Crystal	System	Functional	Remark	Thermodynamic transition level ε(-1/-2) relative to the valence band maximum of amorphous SiO2 [eV]	Conduction band minimum of amorphous SiO2 minus the (-1/-2) charge transition level [eV]
interstitial C near the SiO2/4H-SiC interfaces on both polar faces (model 3)	1.3 Å into the amorphous SiO2 from interface 1, the Si face, (0001), of 4H-SiC against SiO2, bonded to 1 O + 1 Si at charge +2, bonded to 1 O + 2 Si at charge -2	DFT-HSE06	one site in one model; one charge is only metastable; includes a wider rearrangement of the stack; this method missed its lab check	5.97	1.50